First-principles data

With DFT (PBEsol), we obtain for the (11-20) surface plane of C1 Si7 Sn2 [R3m] (7.7 Å thick film) a surface energy of 1.24 J/m2.
With DFT (r2SCAN), we obtain for the (10-10) surface plane of Cu1 Ge2 Pt3 Sc3 [P-62m] (17.0 Å thick film) a surface energy of 1.80 J/m2.
Calculations on the (001) surface of Pd3Cu2 [P4/mmm] (9.0 Å film) with DFT (PBEsol) yield a surface energy of 1.88 J/m2.
With PET-MAD-S 1.6+D3(BJ) (machine-learned potential), we obtain for the (100) surface plane of Cu2 O2 Se2 Sr2 Zn1 [I4/mmm] (4.0 Å thick film) a surface energy of 1.03 J/m2.
With hybrid DFT (HSE06), we obtain for the (001) surface of In5Sn2 [C2/m] (22.1 Å film) (remark: doubtful: it includes the strain energy of another functional's geometry) a surface energy of 0.42 J/m2.
With vdW-DF2, we obtain for the (110) surface plane of Ba1 Pt2 Sb2 [C2/m] (14.3 Å thick film) (remark: doubtful: it includes the strain energy of another functional's geometry) a surface energy of 0.36 J/m2.
Calculations on the (010) surface plane of Be1 Se2 Zn1 [Pmc21] (13.2 Å thick film) with DFT (PBEsol) yield a surface energy of 0.45 J/m2.
With DFT (r2SCAN), we obtain for the (001) surface plane of Gd1 Ru4 Sn6 [I-42m] (9.8 Å thick film) (remark: doubtful: it includes the strain energy of another functional's geometry) a surface energy of 1.54 J/m2.
Calculations on the (010) surface plane of Ag2 Sn1 Te3 [Fdd2] (6.8 Å thick film) with PBEsol+D3(BJ) (remark: doubtful: it includes the strain energy of another functional's geometry) yield a surface energy of 0.57 J/m2.
With DFT (PBEsol), we obtain for the (100) surface plane of Cd1 Cu2 S4 Si1 [I-42m] (5.4 Å thick film) a surface energy of 0.81 J/m2.
Calculations on the (11-20) surface of CsRbHCl [R3m] (4.5 Å film) with hybrid DFT (HSE06) yield a surface energy of 0.16 J/m2.
With DFT (r2SCAN), we obtain for the (100) surface plane of As1 Fe2 N1 Sr1 [Cmcm] (3.9 Å thick film) a surface energy of 1.29 J/m2.
Calculations on the (110) surface of HfFeB4 [Cmmm] (11.1 Å film) with hybrid DFT (HSE06) (remark: doubtful: it includes the strain energy of another functional's geometry) yield a surface energy of 3.61 J/m2.
With HSEsol, we obtain for the (101) surface plane of Mo5 Nb1 W4 [P4/mmm] (9.3 Å thick film) (remark: doubtful: it includes the strain energy of another functional's geometry) a surface energy of 4.14 J/m2.
Calculations on the (100) surface plane of Au1 Ni2 Zn1 [Pmmn] (4.2 Å thick film) with PET-OMat-S (machine-learned potential) yield a surface energy of 1.27 J/m2.
With DFT (PBEsol), we obtain for the (100) surface plane of Au1 Pt2 [I4/mmm] (5.6 Å thick film) a surface energy of 1.96 J/m2.
With DFT (PBEsol), we obtain for the (10-10) surface plane of Mg1 Tl1 Y1 [P-62m] (6.5 Å thick film) a surface energy of 1.28 J/m2.
With DFT (r2SCAN), we obtain for the (110) surface plane of Al5 Ni3 Pt2 [P2/m] (10.9 Å thick film) a surface energy of 1.93 J/m2.
Calculations on the (110) surface of RbAlS2 [Ama2] (7.8 Å film) with N12 (remark: doubtful: it includes the strain energy of another functional's geometry) yield a surface energy of 0.51 J/m2.
With DFT (PBEsol), we obtain for the (010) surface plane of C4 Si3 W1 [Cm] (6.2 Å thick film) a surface energy of 2.21 J/m2.
With N12, we obtain for the (001) surface of TlPO3 [P21/c] (18.1 Å film) (remark: doubtful: it includes the strain energy of another functional's geometry) a surface energy of 0.08 J/m2.
Calculations on the (111) surface plane of Ga1 Ti3 [Pm-3m] (13.7 Å thick film) with DFT (PBEsol) yield a surface energy of 2.08 J/m2.
With BLYP, we obtain for the (10-10) surface plane of Al3 Ca3 Ni1 Si2 [P-62m] (17.7 Å thick film) (remark: doubtful: it includes the strain energy of another functional's geometry) a surface energy of 0.83 J/m2.
With r²SCAN+D3(BJ)-ATM, we obtain for the (110) surface plane of Ca2 Ge3 O8 [C2/m] (10.3 Å thick film) a surface energy of 1.13 J/m2.
With PBEsol+SOC, we obtain for the (110) surface of DyPtSb [F-43m] (4.6 Å film) a surface energy of 1.12 J/m2.
With WC, we obtain for the (110) surface plane of Ag1 Au1 Ca1 Sr1 [F-43m] (7.9 Å thick film) (remark: doubtful: it includes the strain energy of another functional's geometry) a surface energy of 0.61 J/m2.
Calculations on the (001) surface plane of Mo2 O6 W1 [P42/mnm] (4.0 Å thick film) with r²SCAN+rVV10 yield a surface energy of 1.84 J/m2.
Calculations on the (100) surface plane of Ba1 Cu1 P1 S4 [I-4] (10.1 Å thick film) with DFT (PBEsol) yield a surface energy of 0.20 J/m2.
With DFT (PBEsol), we obtain for the (110) surface plane of Ga2 Y1 Zn4 [Cmmm] (7.7 Å thick film) a surface energy of 1.24 J/m2.
Calculations on the (010) surface plane of laurionite-type SrHOI (6.3 Å thick film) with DFT (PBEsol) yield a surface energy of 0.50 J/m2.
Calculations on the (100) surface plane of Pd6 Si1 Zn1 [I4/mmm] (10.1 Å thick film) with DFT (PBEsol) yield a surface energy of 1.57 J/m2.
Calculations on the (100) surface plane of Ge2 La1 Ru2 [I4/mmm] (6.4 Å thick film) with PET-OMat-S (machine-learned potential) yield a surface energy of 1.67 J/m2.